Calculated properties

With N12-SX, we obtain for trigonal Al6Se5S [P3m1] a calculated smallest direct gap of 3.202 eV. Calculations on triclinic TaMoCo5Pt [P1] with DFT (PBEsol) yield a mass per unit volume of 13.21 g/cc, an average nearest-neighbour interatomic distance of 2.484 Å, a cell length a of 6.608 Å, a lattice parameter b of 6.612 Å and a c lattice constant of 6.683 Å. Calculations on monoclinic Nb4Te5S3 [Cm] with r2SCAN+rVV10 yield a formation energy per atom of -0.8 eV atom⁻¹. In the lab, MnO (Fm-3m) shows a density of 5.43 g/cm³ (293 K). Calculations on MnO [P63mc] with r2SCAN meta-GGA yield a mass per unit volume of 4.330 g/cc, an average nearest-neighbour interatomic distance of 2.065 Å, a cell length a of 3.402 Å, a c lattice constant of 10.86 Å and an avg. NN distance at the Mn site (4 neighbors) of 2.068 Å. With HSE06 hybrid DFT, we obtain for MgY2Zn2Cd2 [P-1] (P-1 order with 43% unlike pairs) a density of states within about 0.4 eV of the Fermi energy of 0.480 states/eV per atom. Calculations on CdPbP2 [P-4m2] with DFT (PBEsol) (remark: without LO-TO splitting) yield a highest-frequency Γ mode without LO–TO splitting of 291 cm^-1. Calculations on orthorhombic Ta3ReS6Se2 [Imm2] (biaxial ε∥ = -3%, (010) plane) with r2SCAN meta-GGA yield a density of states within about 0.4 eV of the Fermi energy of 0.333 states/eV per atom. With HSE06 hybrid DFT, we obtain for RbNa2Ag3P2 [R-3m] an electron band mass of 0.30 m0.